DFT results

At the r2SCAN meta-GGA level, an added Be atom in a-WSi$_2$ (largest interstitial voids as initial sites, relaxed, arithmetic mean over sites) (remark: a learned potential made the glass) shows a magnetic moment of Be at rest (not at a saddle point) of 0 Bohr magnetons and a distance from Be to its nearest neighbor at rest of 2.26 angstrom.